DFT results

* ZrAs2 in Pnma, r²SCAN geometry, b < a < c setting: DFT-PBEsol ballistic conductance per unit area across the (001) plane 0.0584 ×10¹⁵ S/m², ballistic conductance per unit area across the (100) plane 0.131 ×10¹⁵ S/m², ballistic conductance per unit area across the (010) plane 0.0972 ×10¹⁵ S/m², ballistic conductance per unit area across the (110) plane 0.109 ×10¹⁵ S/m², ballistic conductance per unit area across the (101) plane 0.113 ×10¹⁵ S/m², ballistic conductance per unit area across the (011) plane 0.0942 ×10¹⁵ S/m²
* B27-TiB: hybrid DFT (HSE06) (remark: not checked against measurements) ballistic conductance per unit area across the (001) plane 0.530 ×10¹⁵ S/m², ballistic conductance per unit area across the (100) plane 0.480 ×10¹⁵ S/m², ballistic conductance per unit area across the (010) plane 1.03 ×10¹⁵ S/m², ballistic conductance per unit area across the (110) plane 0.940 ×10¹⁵ S/m², ballistic conductance per unit area across the (101) plane 0.506 ×10¹⁵ S/m², ballistic conductance per unit area across the (011) plane 0.893 ×10¹⁵ S/m²
* Mg2Au in Pnma, r2SCAN structure, axes b < a < c: r²SCAN with spin–orbit coupling ballistic conductance per unit area across the (001) plane 0.660 ×10¹⁵ S/m², ballistic conductance per unit area across the (100) plane 0.615 ×10¹⁵ S/m², ballistic conductance per unit area across the (010) plane 0.651 ×10¹⁵ S/m², ballistic conductance per unit area across the (110) plane 0.673 ×10¹⁵ S/m², ballistic conductance per unit area across the (101) plane 0.608 ×10¹⁵ S/m², ballistic conductance per unit area across the (011) plane 0.674 ×10¹⁵ S/m²
* Au2Be in I4/mmm, cell and coordinates from the r²SCAN meta-GGA: LAK ballistic conductance per unit area across the (001) plane 0.834 ×10¹⁵ S/m², ballistic conductance per unit area across the (100) plane 0.871 ×10¹⁵ S/m², ballistic conductance per unit area across the (110) plane 0.836 ×10¹⁵ S/m², ballistic conductance per unit area across the (101) plane 0.861 ×10¹⁵ S/m², ballistic conductance per unit area across the (111) plane 0.853 ×10¹⁵ S/m²
* ZrIn3 in I4/mmm, cell and coordinates from the r²SCAN meta-GGA: LAK ballistic conductance per unit area across the (001) plane 0.227 ×10¹⁵ S/m², ballistic conductance per unit area across the (100) plane 0.362 ×10¹⁵ S/m², ballistic conductance per unit area across the (110) plane 0.367 ×10¹⁵ S/m², ballistic conductance per unit area across the (101) plane 0.358 ×10¹⁵ S/m², ballistic conductance per unit area across the (111) plane 0.364 ×10¹⁵ S/m²
* LaPtAl in Pnma, r²SCAN geometry, b < a < c setting: DFT (r2SCAN) ballistic conductance per unit area across the (111) plane 0.262 ×10¹⁵ S/m²
* Mg4Ir7As6 in Im-3m, r2SCAN structure: r²SCAN with spin–orbit coupling ballistic conductance per unit area across the (001) plane 0.207 ×10¹⁵ S/m², ballistic conductance per unit area across the (110) plane 0.230 ×10¹⁵ S/m², ballistic conductance per unit area across the (111) plane 0.243 ×10¹⁵ S/m²
* ZrPtGa in P-62c, cell and coordinates from the r²SCAN meta-GGA: DFT-PBEsol ballistic conductance per unit area across the (0001) plane 0.339 ×10¹⁵ S/m², ballistic conductance per unit area across the (10-10) plane 0.122 ×10¹⁵ S/m², ballistic conductance per unit area across the (11-20) plane 0.126 ×10¹⁵ S/m², ballistic conductance per unit area across the (10-11) plane 0.234 ×10¹⁵ S/m²
* K2Mg5Sn3 in I4/mmm, cell and coordinates from the r²SCAN meta-GGA: LAK ballistic conductance per unit area across the (001) plane 0.0277 ×10¹⁵ S/m², ballistic conductance per unit area across the (100) plane 0.176 ×10¹⁵ S/m², ballistic conductance per unit area across the (110) plane 0.183 ×10¹⁵ S/m², ballistic conductance per unit area across the (101) plane 0.172 ×10¹⁵ S/m², ballistic conductance per unit area across the (111) plane 0.181 ×10¹⁵ S/m²
* Ca2Ni12As7 in P-6, cell and coordinates from the r²SCAN meta-GGA: LAK ballistic conductance per unit area across the (0001) plane 0.606 ×10¹⁵ S/m², ballistic conductance per unit area across the (10-10) plane 0.301 ×10¹⁵ S/m², ballistic conductance per unit area across the (11-20) plane 0.298 ×10¹⁵ S/m², ballistic conductance per unit area across the (10-11) plane 0.564 ×10¹⁵ S/m²
* Na2Li5Sn4 in R-3m, r2SCAN structure: hybrid DFT (HSE06) ballistic conductance per unit area across the (0001) plane 0.0470 ×10¹⁵ S/m², ballistic conductance per unit area across the (10-10) plane 0.256 ×10¹⁵ S/m², ballistic conductance per unit area across the (11-20) plane 0.257 ×10¹⁵ S/m², ballistic conductance per unit area across the (10-11) plane 0.256 ×10¹⁵ S/m²
* Au in Fm-3m: TASK (remark: not checked against measurements) ballistic conductance per unit area across the (001) plane 0.871 ×10¹⁵ S/m², ballistic conductance per unit area across the (110) plane 0.906 ×10¹⁵ S/m², ballistic conductance per unit area across the (111) plane 0.849 ×10¹⁵ S/m², orientation-averaged ballistic conductance per unit area 0.883 ×10¹⁵ S/m²
* rocksalt YS: RPBE (remark: not checked against measurements) ballistic conductance per unit area across the (001) plane 0.685 ×10¹⁵ S/m², ballistic conductance per unit area across the (110) plane 0.745 ×10¹⁵ S/m², ballistic conductance per unit area across the (111) plane 0.766 ×10¹⁵ S/m², orientation-averaged ballistic conductance per unit area 0.734 ×10¹⁵ S/m²
* Nb5B6 in Cmmm, DFT-r2SCAN optimised structure, a_0 < c_0 < b_0: DFT (r2SCAN) ballistic conductance per unit area across the (001) plane 0.567 ×10¹⁵ S/m², ballistic conductance per unit area across the (100) plane 0.626 ×10¹⁵ S/m², ballistic conductance per unit area across the (010) plane 0.581 ×10¹⁵ S/m², ballistic conductance per unit area across the (110) plane 0.627 ×10¹⁵ S/m², ballistic conductance per unit area across the (101) plane 0.584 ×10¹⁵ S/m², ballistic conductance per unit area across the (011) plane 0.567 ×10¹⁵ S/m²
* NiTe in R-3m, r2SCAN structure: DFT (r2SCAN) (remark: without dispersion, so weakly bound layers or chains may lie too far apart) ballistic conductance per unit area across the (0001) plane 0.492 ×10¹⁵ S/m², ballistic conductance per unit area across the (10-10) plane 0.693 ×10¹⁵ S/m², ballistic conductance per unit area across the (11-20) plane 0.681 ×10¹⁵ S/m², ballistic conductance per unit area across the (10-11) plane 0.684 ×10¹⁵ S/m²
* delta-Ni5Ga3, a < b setting: RPBE (remark: not checked against measurements) ballistic conductance per unit area across the (001) plane 0.566 ×10¹⁵ S/m², ballistic conductance per unit area across the (100) plane 0.618 ×10¹⁵ S/m², ballistic conductance per unit area across the (010) plane 0.481 ×10¹⁵ S/m², ballistic conductance per unit area across the (110) plane 0.556 ×10¹⁵ S/m², ballistic conductance per unit area across the (101) plane 0.572 ×10¹⁵ S/m², ballistic conductance per unit area across the (011) plane 0.561 ×10¹⁵ S/m²
* Rh2Sb in Pnma, r²SCAN geometry, b < a < c setting: r²SCAN with spin–orbit coupling ballistic conductance per unit area across the (111) plane 0.336 ×10¹⁵ S/m²
* HgIn in R-3m, r2SCAN structure: LAK ballistic conductance per unit area across the (0001) plane 0.967 ×10¹⁵ S/m², ballistic conductance per unit area across the (10-10) plane 0.857 ×10¹⁵ S/m², ballistic conductance per unit area across the (11-20) plane 0.836 ×10¹⁵ S/m², ballistic conductance per unit area across the (10-11) plane 0.870 ×10¹⁵ S/m²
* Y2B3C2 in Cmmm, DFT-r2SCAN optimised structure, a_0 < c_0 < b_0: r²SCAN with spin–orbit coupling ballistic conductance per unit area across the (111) plane 0.498 ×10¹⁵ S/m²
* HfSb in Cmcm, r2SCAN structure, axes a < b < c: DFT-PBEsol ballistic conductance per unit area across the (001) plane 0.279 ×10¹⁵ S/m², ballistic conductance per unit area across the (100) plane 0.279 ×10¹⁵ S/m², ballistic conductance per unit area across the (010) plane 0.255 ×10¹⁵ S/m², ballistic conductance per unit area across the (110) plane 0.273 ×10¹⁵ S/m², ballistic conductance per unit area across the (101) plane 0.277 ×10¹⁵ S/m², ballistic conductance per unit area across the (011) plane 0.271 ×10¹⁵ S/m²
* Cu3Au-type ZrIr3, cell and coordinates from the r²SCAN meta-GGA: DFT-PBEsol ballistic conductance per unit area across the (001) plane 0.958 ×10¹⁵ S/m², ballistic conductance per unit area across the (110) plane 0.931 ×10¹⁵ S/m², ballistic conductance per unit area across the (111) plane 0.939 ×10¹⁵ S/m²
* HfCuGa in P63/mmc, cell and coordinates from the r²SCAN meta-GGA: LAK (remark: the lattice has imaginary phonons at 295 K in one or more functionals) ballistic conductance per unit area across the (0001) plane 0.721 ×10¹⁵ S/m², ballistic conductance per unit area across the (10-10) plane 0.653 ×10¹⁵ S/m², ballistic conductance per unit area across the (11-20) plane 0.673 ×10¹⁵ S/m², ballistic conductance per unit area across the (10-11) plane 0.716 ×10¹⁵ S/m²
* ScNiGe in Pnma, r²SCAN geometry, b < a < c setting: DFT (r2SCAN) ballistic conductance per unit area across the (001) plane 0.304 ×10¹⁵ S/m², ballistic conductance per unit area across the (100) plane 0.405 ×10¹⁵ S/m², ballistic conductance per unit area across the (010) plane 0.612 ×10¹⁵ S/m², ballistic conductance per unit area across the (110) plane 0.551 ×10¹⁵ S/m², ballistic conductance per unit area across the (101) plane 0.374 ×10¹⁵ S/m², ballistic conductance per unit area across the (011) plane 0.556 ×10¹⁵ S/m²
* delta-Pd2Al3 in P-3m1: r²SCAN with spin–orbit coupling (remark: not checked against measurements) ballistic conductance per unit area across the (0001) plane 0.423 ×10¹⁵ S/m², ballistic conductance per unit area across the (10-10) plane 0.548 ×10¹⁵ S/m², ballistic conductance per unit area across the (11-20) plane 0.541 ×10¹⁵ S/m², ballistic conductance per unit area across the (10-11) plane 0.517 ×10¹⁵ S/m², orientation-averaged ballistic conductance per unit area 0.510 ×10¹⁵ S/m²
* epsilon-Ti2N in P42/mnm: LAK (remark: not checked against measurements) ballistic conductance per unit area across the (001) plane 0.821 ×10¹⁵ S/m², ballistic conductance per unit area across the (100) plane 0.426 ×10¹⁵ S/m², ballistic conductance per unit area across the (110) plane 0.423 ×10¹⁵ S/m², ballistic conductance per unit area across the (101) plane 0.743 ×10¹⁵ S/m², ballistic conductance per unit area across the (111) plane 0.694 ×10¹⁵ S/m², orientation-averaged ballistic conductance per unit area 0.584 ×10¹⁵ S/m²
* C14 Laves phase LuOs2, cell and coordinates from the r²SCAN meta-GGA: LAK ballistic conductance per unit area across the (0001) plane 0.898 ×10¹⁵ S/m², ballistic conductance per unit area across the (10-10) plane 0.498 ×10¹⁵ S/m², ballistic conductance per unit area across the (11-20) plane 0.508 ×10¹⁵ S/m², ballistic conductance per unit area across the (10-11) plane 0.668 ×10¹⁵ S/m²
* Zr3Al4C6 in R-3m, cell and coordinates from the r²SCAN meta-GGA: hybrid DFT (HSE06) ballistic conductance per unit area across the (0001) plane 0.0678 ×10¹⁵ S/m², ballistic conductance per unit area across the (10-10) plane 0.218 ×10¹⁵ S/m², ballistic conductance per unit area across the (11-20) plane 0.221 ×10¹⁵ S/m², ballistic conductance per unit area across the (10-11) plane 0.217 ×10¹⁵ S/m²
* Ba5Sn3 in I4/mcm, cell and coordinates from the r²SCAN meta-GGA: DFT (r2SCAN) (remark: its Fermi surface is small, so slight doping could change this greatly) ballistic conductance per unit area across the (001) plane 0.0212 ×10¹⁵ S/m², ballistic conductance per unit area across the (100) plane 0.0452 ×10¹⁵ S/m², ballistic conductance per unit area across the (110) plane 0.0468 ×10¹⁵ S/m², ballistic conductance per unit area across the (101) plane 0.0426 ×10¹⁵ S/m², ballistic conductance per unit area across the (111) plane 0.0450 ×10¹⁵ S/m²
* LaCu2Ge2 in I4/mmm, r2SCAN structure: DFT (r2SCAN) ballistic conductance per unit area across the (001) plane 0.505 ×10¹⁵ S/m², ballistic conductance per unit area across the (100) plane 0.458 ×10¹⁵ S/m², ballistic conductance per unit area across the (110) plane 0.438 ×10¹⁵ S/m², ballistic conductance per unit area across the (101) plane 0.474 ×10¹⁵ S/m², ballistic conductance per unit area across the (111) plane 0.451 ×10¹⁵ S/m²
* ScNiB4 in Pbam, r2SCAN-relaxed structure, c < a < b: LAK ballistic conductance per unit area across the (111) plane 0.533 ×10¹⁵ S/m²
* PdBe5 in F-43m, r2SCAN structure: LAK ballistic conductance per unit area across the (001) plane 0.336 ×10¹⁵ S/m², ballistic conductance per unit area across the (110) plane 0.325 ×10¹⁵ S/m², ballistic conductance per unit area across the (111) plane 0.324 ×10¹⁵ S/m²
* IrGe in Pnma, r²SCAN geometry, b < a < c setting: r²SCAN with spin–orbit coupling ballistic conductance per unit area across the (001) plane 0.593 ×10¹⁵ S/m², ballistic conductance per unit area across the (100) plane 0.476 ×10¹⁵ S/m², ballistic conductance per unit area across the (010) plane 0.768 ×10¹⁵ S/m², ballistic conductance per unit area across the (110) plane 0.719 ×10¹⁵ S/m², ballistic conductance per unit area across the (101) plane 0.507 ×10¹⁵ S/m², ballistic conductance per unit area across the (011) plane 0.759 ×10¹⁵ S/m²